{"formula": "the reaction cyclo[C(CHC)CH(O)CHCCHCH]* → cyclo[C(CHC)CH(O)CHCCCH]* + H* on Ru(10-11)", "xc": "rev-vdW-DF2", "length of the breaking C-H bond in the transition state [Å]": 1.66, "absolute value of the transition-state imaginary frequency, frozen slab [1/cm]": 883, "Bader charge on the adsorbate in the transition state (net) [e]": -1.70, "ZPE correction to the forward barrier [eV]": -0.16}